formula, space group, case, functional, remark, work function Φ [eV], lab value
YSc2Cu, Cmcm, "(110) surface, 4.2 Å film", mBEEF, -, 3.08, -
(100) RuIr₄ surface, I4/m, 12.1 Å film, r²SCAN, -, 5.10, -
MnFeAl4, P4/mmm, "(101) surface, 5.6 Å film", HSE, doubtful, 4.26, -
Sc2SbBi, Pbcm, "(010) surface, 7.2 Å film", DFT-LDA, -, 4.93, -
(112̄0) Ba₂PtPdGa₆ surface, R3̄m, 6.5 Å film, HSE, -, 3.57, -
Ba6CaMg, I4/mmm, "(100) surface, 15.9 Å film", HSE, -, 2.46, -
(101̄1) Mg₈LaSb₆ surface, R3̄, 13.3 Å film, r²SCAN+SOC, -, 3.84, -
(010) LuWO₄ surface, P2/c, 5.5 Å film, HSE03, -, 3.59, -
Sc₅GeS₅, -, "(100)-oriented slab, about 11 Å thick (on the ordered crystal's own axes), with Y for the outermost Sc", r²SCAN, -, 3.19, -
YCuSi, P-6m2, "(11-20) surface, 12.2 Å film", r²SCAN+SOC, -, 3.99, -
NbPdGa, I4mm, "(110) surface, 8.2 Å film", HISS, -, 4.29, -
(110) CoNiAs surface, F4̄3m, 9.5 Å film, DFT-LDA, -, 5.01, -
(112̄0) YHfP₂ surface, R3̄m, 5.7 Å film, mBEEF, -, 3.86, -
(100) RbO₂F₂ surface, C2/m, 10.0 Å film, DFT-LDA, -, 6.12, -
Cu2Sn3, P63/mmc, "(0001) surface, 18.8 Å film", DFT-LDA, -, 4.47, -
(110) Sc₅Co₄Cu surface, P4/mmm, 8.7 Å film, HSE, -, 3.73, -
(010) dimolybdenum carbide surface, Pnnm, 10.4 Å film, HSE, -, 3.66, Mo2C (phase not stated): work function 4.74 eV
BaIr, R-3m, "(11-20) surface, 8.7 Å film", HSEsol, doubtful, 2.52, -
(001) CaNbO₃ surface, Pnma, 10.9 Å film, mBEEF, -, 2.88, -
B19 VPt, Pmma, "(001) surface, 4.7 Å film", BEEF-vdW, -, 5.28, -
(110) ZrPt₅Zn₄ surface, P4/mmm, 8.2 Å film, r²SCAN, -, 4.45, -
Cu₂ZrS₃, -, "I dopant on a S site (next to 2 Cu and 2 Zr) in a sheet, 1 in 18", GGA-PBEsol, doubtful, 4.62, -
SrPdSb, P-6m2, "(11-20) surface, 4.5 Å film", r²SCAN+D3(BJ)-ATM+SOC, -, 4.07, -
(110) Hf₄Mn surface, I4/m, 10.9 Å film, r²SCAN+rVV10, -, 3.85, -